PBE run on Sc2Ga2SiO8 (space group C2/m) (remark: doubtful) finished: directionally averaged hole effective mass (harmonic mean) = 4.726 m_0
LDA run on WMoS2Se2 (space group P3m1), (0001) in-plane biaxial strain of +1% finished: directionally averaged hole effective mass (harmonic mean) = 0.672 m_0
PBEsol run on RbBSe3 (space group P21/c), (100) in-plane biaxial strain of +1.6% finished: directionally averaged hole effective mass (harmonic mean) = 1.161 m_0, E(ε) − E(0) = 1.288 meV/atom, average in-plane normal stress (+ tensile, − compressive) = 0.659 GPa
PBEsol+D3(BJ) run on Na2H6SnO6, 2D sheet (remark: doubtful) finished: directionally averaged hole effective mass (harmonic mean) = 2.923 m_0
LAK run on Ba2ZrPbO6 (space group P4/mmm) (remark: doubtful) finished: directionally averaged hole effective mass (harmonic mean) = 1.196 m_0
TASK run on NaLiS2 (space group P3m1) finished: directionally averaged hole effective mass (harmonic mean) = 1.318 m_0
GFN1-xTB (tight binding) run on NaAg3I4 (space group P-43m), (001) in-plane biaxial strain of -0.75% finished: directionally averaged hole effective mass (harmonic mean) = 0.725 m_0, E(ε) − E(0) = 0.308 meV/atom, average in-plane normal stress (+ tensile, − compressive) = -0.173 GPa
PBE run on SrCaMg4Bi4 (space group P2/m) finished: directionally averaged hole effective mass (harmonic mean) = 0.106 m_0
r2SCAN+D3(BJ)-ATM run on ordered Sn0.25Si0.75O2 (space group Immm) finished: directionally averaged hole effective mass (harmonic mean) = 1.343 m_0, GH = 163.4 GPa, aggregate Young's modulus Y (VRH) = 409.7 GPa, VRH Poisson's ratio = 0.254, polycrystalline longitudinal elastic wave velocity vl = 9.761 km/s
r2SCAN+rVV10 run on scheelite-type sodium lanthanum double tungstate (space group I-4), uniaxially strained by +3% along [001], zero transverse strain finished: directionally averaged hole effective mass (harmonic mean) = 2.627 m_0
mBJ run on rutile SnO2 (space group P42/mnm) finished: directionally averaged hole effective mass (harmonic mean) = 1.730 m_0
PBEsol run on ordered In1.5Ga0.5O3 (space group R3), (0001) in-plane biaxial strain of +1% (remark: doubtful) finished: directionally averaged hole effective mass (harmonic mean) = 2.800 m_0